Simulation summary

Formula, Symmetry, Case, Method, Result
BiAu2AgBa4, R3m, R3m order with 50% unlike pairs, GAM, DOS within ~0.4 eV of EF 0.647 states/eV per atom
Fe13Ge3, Pm-3m, -0.75% biaxial strain in the (001) plane, HSE06, DOS within ~0.4 eV of EF 0.350 states/eV per atom; spin polarisation in the vicinity of the Fermi level -31.43 %; maximum site-projected spin moment 3.052 Bohr magnetons
In3Y6O2, I4/mmm, +0.8% biaxial strain in the (001) plane, HSE06, DOS within ~0.4 eV of EF 0.379 states/eV per atom; E_strain 0.591 meV atom⁻¹; mean in-plane stress σ∥ (positive = tensile) 0.788 GPa
FeHg, P4/mmm, on the lattice of PtFe, GGA-PBEsol, DOS within ~0.4 eV of EF 1.635 states/eV per atom; maximum site-projected spin moment 2.059 Bohr magnetons; magnetocrystalline anisotropy per atom (positive favours an easy axis over an easy plane) 0.412 meV atom⁻¹; magneto-crystalline anisotropy energy (MAE) per volume (positive values favour an easy axis) 4.963 MJ/m³